Crystal; System; Method; Remark; Result
methylated amorphous SiO2 (a model of SiOCH), with 2.8 Si-CH3 and 1.4 OH per nm²; reaction O-H* + RuO4 → O-RuO3(OH)*, 1.45 nm² cell; rev-vdW-DF2//r2SCAN+rVV10; "r2SCAN+rVV10 missed its lab check on barriers; one patch of a glass that a learned potential made; the slab may have a lower form"; ΔE_TS (vs. separated reactants) 0.83 eV
Mo(110) (clean surface); "reaction MoOCl4 → MoOCl3* + Cl* at a full inhibitor layer of acetic acid (bound by AcOH → C2H3O* + O* + ½ H2; 3.9 per nm²), less one molecule per cell,, surface cell area 1.54 nm²"; optB88-vdW//r2SCAN+rVV10; "not checked against measurements; from a constrained structure, not a true saddle"; "ΔE_TS (vs. separated reactants) -3.13 eV; activation barrier from the adsorbed state 0.07 eV"
bare Cu(111); "reaction [C2H3O2]* + HfCp2Cl2 → Cl* + [C2H3O2]Hf(C5H5)2Cl* (HfCp2Cl2 = dichlorobis(cyclopentadienyl)hafnium) at a full inhibitor layer of acetic acid (bound by AcOH → C2H3O2* + ½ H2; 6.7 per nm²), less one molecule per cell,, 1.48 nm² cell"; rev-vdW-DF2//r2SCAN+rVV10; not checked against measurements; "ΔE_TS (vs. separated reactants) 0.74 eV; activation barrier from the adsorbed state 1.21 eV; E(adsorbed products) − E(separated reactants) -0.86 eV"
W(110) (clean surface); "reaction Hf(OiPr)4 → C12H27HfO4* + H* (by C-H scission; Hf(OiPr)4 = tetraisopropoxohafnium) at a full inhibitor layer of (dimethylamino)trimethylsilane (bound by SiMe3(NMe2) → SiC5H14N* + ½ H2; 2.0 per nm²), surface cell area 1.48 nm²"; rev-vdW-DF2//r2SCAN+rVV10; "not checked against measurements; an unconfirmed saddle; the inhibitors move aside, over an unknown barrier"; "ΔE_TS (vs. separated reactants) 0.66 eV; activation barrier from the adsorbed state 1.38 eV; ΔE_TS = E_TS(with inhibitor) − E_TS(without inhibitor), best site on each surface 3.42 eV"
amorphous Al2O3 with 7.2 OH per nm²; "reaction O-H* + MoO2Cl2 → O-MoO2Cl* + HCl at a full inhibitor layer of hexafluoroacetylacetone (enol) (bound by Hhfac + OH* → C5HO2F6* + H2O; 2.7 per nm²), less one molecule per cell,, 1.11 nm² cell"; r2SCAN+rVV10; "not checked against measurements; one patch of a glass that a learned potential made; the slab has a lower form"; "ΔE_TS (vs. separated reactants) -0.17 eV; activation barrier from the adsorbed state 0.64 eV; E(adsorbed products) − E(separated reactants) -0.37 eV; E(separated products) − E(separated reactants) -0.19 eV"
OH-terminated amorphous HfO2 (6.7 OH nm⁻²); "reaction O-H* + HfCp2Me2 → O-Hf(C5H5)Me2* + CpH (HfCp2Me2 = bis(cyclopentadienyl)dimethylhafnium) at a full inhibitor layer of (dimethylamino)trimethylsilane (bound by SiMe3(NMe2) + H* → SiC3H9* + C2H7N; 2.5 per nm²), surface cell area 1.19 nm²"; ωB97M-V//r2SCAN+rVV10; "not checked against measurements; from a constrained structure, not a true saddle; one patch of a glass that a learned potential made"; "ΔE_TS (vs. separated reactants) 1.60 eV; activation barrier from the adsorbed state 2.50 eV; ΔE_TS = E_TS(with inhibitor) − E_TS(without inhibitor), best site on each surface 1.56 eV"
bare TiN(100); "reaction [C4H10O3P]* + Ru(PhEt)(Et-chd) → [C4H10O3P]Ru(PhEt)* + Et-chd (Ru(PhEt)(Et-chd) = (1-ethyl-1,4-cyclohexadiene)(ethylbenzene)ruthenium) at a full inhibitor layer of butylphosphonic acid (bound by BuPO3H2 → PC4H10O3* + ½ H2; 5.6 per nm²), 1.78 nm² cell"; r2SCAN+rVV10; "not checked against measurements; from a constrained structure, not a true saddle"; ΔE_TS (vs. separated reactants) 8.41 eV
Si52N56H16 model of Si-rich a-SiN:H with 13% hydrogen content; reaction Si-Si + H2O → Si-OH + H-Si of one molecule with one Si-Si bond, minimum over the sampled bonds of this type; PBE0-D3(BJ) on r2SCAN+rVV10 geometries; "barely checked against measurements; the glass is a bond-switching model; probably about 0.2 eV too low, to judge by coupled cluster on molecules"; E(TS) − E(free molecule) − E(empty glass) 0.13 eV
Ru(0001) (clean surface); "reaction [C2H5S]* + Ru(EtCp)2 → EtCp* + [C2H5S]Ru(EtCp) (Ru(EtCp)2 = bis(ethylcyclopentadienyl)ruthenium) at a full inhibitor layer of diethyl sulfide (bound by Et2S → C2H5S* + C2H5*; 2.5 per nm²), surface cell area 1.57 nm²"; optB88-vdW//r2SCAN+rVV10; "not checked against measurements; from a constrained structure, not a true saddle"; "ΔE_TS (vs. separated reactants) 1.40 eV; activation barrier from the adsorbed state 2.42 eV"
a-MgSiO3; reaction Mg-O + H2O → Mg-OH + H-O of one molecule with one Mg-O bond, averaged over 2 representative bonds; PBE0-D3(BJ) on r2SCAN+rVV10 geometries; "barely checked against measurements; a learned potential made the glass; probably about 0.2 eV too low, to judge by coupled cluster on molecules; the search is unsure in glasses with a metal; many such bonds gave no path; the molecule may have easier ways to react; at some sites the attacked bond doesn't fully break; at some sites the product is barely a minimum"; E(TS) − E(free molecule) − E(empty glass) 0.77 eV
amorphous Si3N4 with 4.3 NH2 and 4.3 NH per nm², carrying the product of Mo(C6H6)2 → Mo(C6H6)* + C6H6; reaction Mo(C6H6)* + H2 → MoH(C6H6)* + H* (with that H on an atom that held the fragment, with further changes of bonds), surface cell area 1.16 nm²; rev-vdW-DF2//r2SCAN+rVV10; "not checked against measurements; a lower path may exist; its edge-sharing tetrahedra may be unusually reactive; one patch of a glass that a learned potential made; the precursor's own reaction is doubtful; the slab has a lower form"; ΔE_TS (vs. separated reactants) 1.20 eV
amorphous Ta2O5 with 4.7 OH per nm²; "reaction [C2H3O2]H* + Ru(EtCp)2 → [C2H3O2]Ru(EtCp)* + EtCpH (Ru(EtCp)2 = bis(ethylcyclopentadienyl)ruthenium) at a full inhibitor layer of acetic acid (bound by AcOH + OH* → C2H3O2* + H2O; 3.9 per nm²), less one molecule per cell,, 1.27 nm² cell"; ωB97M-V//r2SCAN+rVV10; "not checked against measurements; from a constrained structure, not a true saddle; one patch of a glass that a learned potential made; the slab has a lower form"; "ΔE_TS (vs. separated reactants) 1.10 eV; activation barrier from the adsorbed state 2.68 eV"